Formula	Space group	System	Method	Remark	Result
interstitial H in amorphous In-Ga-Zn oxide (In:Ga:Zn = 5:1:6)	-	162-atom sample no. 3	r²SCAN + transition-state theory	a learned potential made the glass; the activation energy is too high, to judge by measurements	log₁₀(D / cm² s⁻¹) in charge state +1 at 100 °C -18.8; log₁₀(D / cm² s⁻¹) in charge state +1 at 200 °C -15.0; log₁₀(D / cm² s⁻¹) in charge state +1 at 300 °C -12.5; log₁₀(D / cm² s⁻¹) in charge state +1 at 400 °C -10.8
H2* → 2 H* on F-precovered Mo(321) (10.8 F/nm²)	-	1.11 nm² cell	optB88-vdW//rev-vdW-DF2	the same calculation in rev-vdW-DF2 missed its lab check on clean surfaces' barriers; it binds differently on the clean surface	E_TS(covered) − E_TS(clean), both relative to the gas phase 0.78 eV
zinc-blende indium phosphide	-	silver-for-indium substitution (Ag_{In}), with the pure elements as reservoirs	r²SCAN+rVV10 with HSE06 band edges + a polaron self-interaction correction	not checked against measurements	defect formation enthalpy with the Fermi energy at midgap 2.45 eV; favoured charge state with the Fermi energy at the middle of the band gap -1 e
Co(tmeda)(C2H4)Cl adsorbed on Al/Co-terminated CoAl(110)	-	tmeda: tetramethylethylenediamine	rev-vdW-DF2	this method missed its lab check; a pose with a barely broken bond is lower; some starts fell apart, so it may be short-lived	formation energy w.r.t. Co(s) + CH4(g) + NH3(g) + HCl(g) + H2(g) 5.20 eV
CH3C(CH2)C(CH2)CH2(ads) → CH3C(CH)C(CH2)CH2(ads) + H(ads) on Al-terminated RuAl(100)	-	-	harmonic transition-state theory on rev-vdW-DF2	this method missed its lab check on barriers	log10(k_f/s⁻¹) at 200 °C 1.2; log10(k_f/s⁻¹) at 300 °C 3.4; log10(k_f/s⁻¹) at 400 °C 4.9; log10 of the reverse rate constant in s⁻¹ at 300 °C, per site at unit coverages 6.5
W(110) (clean surface)	-	O atom (bonded to Mo, and to 3 W of the surface) of intact adsorbed MoO2Cl2, coverage 0.88 per nm²	RPBE ΔSCF on r²SCAN+rVV10 geometries	not checked against measurements; partly dissociated, with a bond stretched by over 18%; at best metastable, as a reacted form is lower	ΔE_B(O 1s) relative to Mo-bonded O in MoO2Cl2 gas with the surface's pre-adsorption work function added -2.43 eV
H/Ge(110) surface, H-covered everywhere but the reaction site	-	reaction AsCl3(g) → AsCl2* + Cl* (dissociative adsorption) at two bonded surface atoms (bare Ge and bare Ge), 1.36 nm² cell	transition-state theory on HSE06-D3(BJ)//r²SCAN+rVV10	r2SCAN+rVV10 missed its lab check on barriers	lg(r/s⁻¹) per free surface site, gas → TS, 1 Torr, 500 °C 4.3; log10 of the rate coefficient in s⁻¹ for crossing the barrier out of the adsorbed state at 300 °C 11.0; log10 of the rate coefficient in s⁻¹ for crossing the barrier out of the adsorbed state at 400 °C 11.2; log10 of the rate coefficient in s⁻¹ for crossing the barrier out of the adsorbed state at 500 °C 11.4
interstitial O near the a-Al2O3/a-InGa3Zn2O8 interface	-	0.9 Å into the amorphous InGa3Zn2O8 from interface 2, bonded to 1 Al + 1 Ga + 1 O at charge +2, bonded to 1 Ga + 1 In + 1 Zn at charge -2	HSE06 hybrid DFT	one site in one model; shallow levels aren't counted; includes a wider rearrangement of the stack; the defect moves or rebonds away from this site; its depth differs with its charge	q(E_F = E_VBM), a-InGa3Zn2O8 2 e; equilibrium defect charge in the n-type limit, E_F = E_C of amorphous InGa3Zn2O8 -2 e
self-adatom on Ru(0001) precovered with 5.9 N atoms nm⁻²	-	1.02 nm² cell	rev-vdW-DF2	-	shortest adsorbate-surface Ru-Ru bond length 2.59 Å
isolated neutral W–Pb atom pair	-	lowest electronic state found, relative to the separate atoms	scalar-relativistic LDA	not checked against measurements	energy relative to the separated atoms at R = 1 Å 344.2 eV; energy relative to the separated atoms at R = 1.1 Å 219.7 eV
SiOCH model surface of methylated a-SiO2 (2.8 Si-CH3/nm², 1.4 OH/nm²)	-	bis(acetylacetonato)dicarbonylruthenium adsorbed on a full inhibitor layer of bis(dimethylamino)dimethylsilane (bound by SiMe2(NMe2)2 + H* → SiC4H12N* + C2H7N; 0.7 per nm²), 1.45 nm² cell	ωB97M-V//r²SCAN+rVV10	not checked against measurements; one patch of a glass that a learned potential made; the slab may have a lower form	energy change on adsorption of the intact molecule (negative if bound) -0.89 eV
CH3NHCH2CH on Ni/Si-terminated NiSi(111)	-	-	rev-vdW-DF2	this method missed its lab check	ΔE_form with CH4, NH3 and H2 gases as the energy reference 1.38 eV
diamond cubic Si	Fd-3m	Pt on Si's site	DD-RSH-CAM	-	highest stable charge state 1 e; lowest value of q among the stable charge states -1 e
SiH4 adsorbed on Ni-terminated δ-Ni2Si(100) (axes b < a < c) precovered with 1.9 (EtCp) per nm²	-	1.57 nm² cell	optB88-vdW//rev-vdW-DF2	the same calculation in rev-vdW-DF2 missed its lab check on clean surfaces; it may split as it lands	binding energy to the surface (negative if bound) -1.31 eV
(Y_Al, O_N) defect pair at the 180° domain wall parallel to (11-20) in hexagonal wurtzite AlN	-	the armchair inversion boundary, charge +1, defect at (0.333, 0.667, 0) and (-0.333, 0.333, 0) of the non-polar parent's cell, one defect per 107 Å² of wall	LDA on r²SCAN+rVV10 geometries	not checked against measurements; uncorrected for its images' field, which can attract the wall	defect–wall interaction energy, with attraction counted as positive 0.145 eV; absolute value of the defect energy difference between the two domains 0.000 eV
the gas-phase dissociative electron attachment e⁻ + GeCl2(NMe2)2 → GeCl(NMe2)2 + Cl⁻	-	-	B2GP-PLYP-D3(BJ)//ωB97X-D3(BJ)	not checked against measurements	thermochemical threshold at 0 K 0.54 eV
aqueous conversion of [Sc(NO3)(H2O)5]²⁺ (pentagonal bipyramidal, singlet, ligand bound by 2 O) to [Sc(NO3)(H2O)6]²⁺ (square antiprismatic, singlet, ligand bound by 2 O)	-	balanced by liquid water; ligand, in any protonation state: nitrate	ωB97M-V/SMD//B3LYP-D4 with no outer waters	not checked against measurements	standard-state Gibbs free energy change (25 °C) 11.7 kJ/mol
alpha-alumina	R-3c, rhombohedral	iron-for-aluminum substitution (Fe_{Al}), charge +2, 3 unpaired electrons, no free-carrier scattering, 1e20 defects/cm³, averaged over directions	HSE06 (partly with r²SCAN force constants) + T-matrix and Boltzmann transport	the same calculation in r2SCAN missed its lab check on dopants that give free carriers; the defect's scattering is probably a little low; leaves out scattering by the defect's spin or reorientation	κ_lat at room temperature with the defect modeled as a pure force-constant perturbation 33.6 W/mK
cubic SrPdSi	P213, cubic	r2SCAN structure	PBEsol + Boltzmann transport with a constant mean free path	the same calculation in r2SCAN missed its lab check	low-field Hall coefficient R_0 at T = 295 K 11.4 ×10⁻¹⁰ m³/C
CoCp(CO)2 adsorbed on bare Ni(111)	-	coverage 1.20 per nm², intact	rev-vdW-DF2	-	shortest C_ads–Ni_surf bond distance 1.94 Å
reaction Ir(CH2CHCHCH2)(Cp)* + O* → Ir(cyclo[CCHCHCHCH])(CH2CHCHCH2)* + OH* on Ir(111)	-	-	harmonic transition-state theory on r²SCAN+rVV10//rev-vdW-DF2	the same calculation in rev-vdW-DF2 missed its lab check on barriers; a lower path, on which other bonds change too, may exist	200 °C forward rate constant per site at unit coverages, log10(k/s⁻¹) 4.9; 300 °C forward rate constant per site at unit coverages, log10(k/s⁻¹) 6.4; 400 °C forward rate constant per site at unit coverages, log10(k/s⁻¹) 7.5; log10 of the reverse rate constant in s⁻¹ at 300 °C, per site at unit coverages -21.6
[Ru(NH2OH)(H2O)5]²⁺(aq)	-	octahedral, singlet, ligand bound by 1 amine N, protonated at O on N; ligand, in any protonation state: hydroxylamine	B3LYP-D4/C-PCM with no outer waters	-	highest harmonic vibrational frequency 3809 1/cm
amorphous indium-hafnium-zinc oxide with a cation ratio of In:Hf:Zn = 3:1:2	-	-	DD-RSH-CAM (Thomas-Fermi range)	a learned potential made the glass; not checked against measurements; this method's gaps are too wide, to judge by measurements on In-Ga-Zn oxides; larger cells give narrower gaps	calculated band gap counting localised tail states as part of the bands 3.97 eV
cobalt disilicide(113) surface	-	fluorite structure, unreconstructed, terrace ending in a whole Si-Co-Si layer, vicinal to (111), lowest-energy edge termination in PBEsol at midway chemical potentials, whose least coordinated atom is Si with 5 neighbours, with 1 more Si atom per period than the crystal and its terraces would have	GGA-PBEsol	not checked against measurements	work function 4.73 eV
single Ir adatom on β-Si3N4(10-10) with 4.5 NH2 and 4.5 NH per nm²	-	unreacted with the surface	GGA-PBEsol	the same calculation in r2SCAN+rVV10 missed its lab check; an atom lies within the surface; rests on an intact structure that is metastable against reacting with the surface	energy required to remove the adatom from the surface to vacuum as a free atom 3.45 eV
gaseous NiCp(OH)	-	name: (cyclopentadienyl)(hydroxo)nickel	PBE0-D3(BJ)//ωB97X-D3(BJ)	not checked against measurements	vertical ionization potential 8.34 eV; adiabatic ionization energy 8.09 eV
amorphous 1:3:6 indium-gallium-zinc oxide	-	O atom (neighbours Zn at 1.82 Å (which has 3 O), Zn at 1.87 Å (3 O), Zn at 1.88 Å (4 O); 3.6 Å from the defect) at an O vacancy (charge +1; the missing O was bonded to 1 Ga and 3 Zn; nearest metals Zn at 1.7 Å, Zn at 1.9 Å, Zn at 2.2 Å, Zn at 2.9 Å and Ga at 2.9 Å)	LAK on r²SCAN geometries	not checked against measurements; a learned potential made the glass; this form is never the stable one in HSE06	isotropic ¹⁷O hyperfine constant a_iso -23.2 MHz; principal ¹⁷O hyperfine coupling constant of smallest magnitude -16.5 MHz; ¹⁷O HFC tensor principal value of intermediate magnitude -16.7 MHz; largest-magnitude principal value of the ¹⁷O hyperfine tensor -36.6 MHz
bare a-InGaZnO4	-	N atom (in C8H24N4Ta; bonded to 2 C and Ta; N-C 1.45 Å, N-Ta 2.05 Å) of the adsorbed product of the step Ta(NMe2)5 → Ta(NMe2)4* + NMe2*, coverage 0.86 per nm²	r²SCAN ΔSCF on r²SCAN+rVV10 geometries	its lab check passed, but had no case like this; one small patch, and a learned potential made the glass; the product may have lower forms	N 1s XPS binding energy referred to the vacuum level of the surface before adsorption and calibrated to a single measured peak 403.60 eV
(10-10) surface of wurtzite ZnO with 3.0 HBr per nm² adsorbed on the bare surface	-	1.34 nm² cell	rev-vdW-DF2//r²SCAN+rVV10	-	surface-modification-induced change in vacuum level relative to the electrostatic potential at the slab center 0.30 eV
zinc-blende SiGe	F-43m	P on Ge's site next to a vacancy of Si, an ordered alloy, charge 0, spin 1/2, about Cs symmetry, nucleus: Si with 4 Ge at 2.39 to 2.43 Å, 5.91 Å from the atom with the most spin, mean of 2 alike	HSE06 hybrid DFT	the isotropic part lacks core polarization	²⁹Si principal hyperfine coupling constant (smallest in magnitude) -15.7 MHz; intermediate-magnitude principal value of the ²⁹Si hyperfine tensor -16.0 MHz; largest-magnitude principal value of the ²⁹Si hyperfine tensor -28.0 MHz
gallium zinc oxide (amorphous, 1 Ga per 5 Zn)	-	O atom (bonded to 1 Ga and 2 Zn at 1.83 to 1.92 Å), defect-free, quenched sample 2	LAK on r²SCAN geometries	such values missed their lab check; a learned potential made the glass	¹⁷O C_Q 4.31 MHz
HfO2(-111) (monoclinic, hydroxylated, 2.3 terminal OH nm⁻² + 2.3 bridging OH nm⁻²)	-	surface Hf atom (bonded to 6 O, and to O of the adsorbate; 1.9 Å below the adsorbate-free surface's top heavy atom; one of 2 alike) beside intact adsorbed tricarbonyl(1,3-cyclohexadiene)ruthenium, coverage 0.76 per nm²	HSE06 ΔSCF on r²SCAN+rVV10 geometries	its lab check passed, but had no case like this; its calibration, in a metal, may not carry over; less sure for a transition metal in a compound	Hf 4f7/2 XPS binding energy referred to the vacuum level of the surface before adsorption and calibrated to a single measured peak 21.54 eV